Formula, Symmetry, Case, Functional, Remark, Result
WPtS2Te2, Cm, -, DFT-PBEsol, -, mean density of states in a window of roughly ±0.4 eV centred on EF 0.349 states/eV per atom
CsPbBr2Cl, P4/mmm, "+2% biaxial strain in (110), no Poisson relaxation", DFT (LDA), -, average nearest-neighbor distance 3.106 angstrom; shortest Cs–neighbor distance in the first coordination shell 4.057 angstrom; longest Cs–neighbour distance in the first coordination sphere 4.178 angstrom
ordered W0.5Mo0.5Te2, -, sheet, DFT-HSE06, doubtful: this k-mesh is coarse for a metal, work function Φ 4.60 eV
SrBi, Cmcm, -, DFT-r2SCAN, -, D_calc 6.610 g/cm^3; average nearest-neighbor distance 3.436 angstrom; unit-cell edge length a 4.836 angstrom; unit-cell parameter b 12.77 angstrom; cell parameter along the c axis 4.825 angstrom; average distance from the Bi site to its 9 nearest neighbors 3.532 angstrom
HfZr2VTe8, P3m1, -, DFT (LDA), -, total magnetic moment per atom 0.11 μB/atom
Ga6As, R-3m, -, DFT-PBE, -, mean density of states in a window of roughly ±0.4 eV centred on EF 0.309 states/eV per atom; shear modulus (VRH average) 26.81 GPa; VRH Young's modulus 66.68 GPa; elastic tensor component C11 79.62 GPa; elastic tensor component C12 27.07 GPa; elastic tensor component C13 25.52 GPa
SiIn, Fm-3m, -, PW91, doubtful: it includes the strain energy of another functional's geometry, total energy with respect to the I-4m2 structure -1.59 meV atom⁻¹
Hf2InC MAX phase, P63/mmc, -, MACE-MPA-0 (machine-learned potential), -, E_form -0.75 eV atom⁻¹
YAg3, Fm-3m, in the YCd3 lattice, DFT-PBEsol, -, mean density of states in a window of roughly ±0.2 eV centred on EF 0.602 states/eV per atom; avg. Fermi velocity vF 6.147 10⁵ m/s
B2 nickel monoaluminide, -, biaxially strained by -0.75% in the (001) plane, MACE-MPA-0 (machine-learned potential), without LO-TO splitting, maximum zone-center phonon frequency (no LO-TO splitting) 279 cm-1
Sr2SnTiO6, Pmm2, -, DFT-PBE, -, volume per atom 13.2 Å³/atom
Co2Ni2Mn, R-3m, -, DFT-PBEsol, -, total magnetic moment per atom 0.44 μB/atom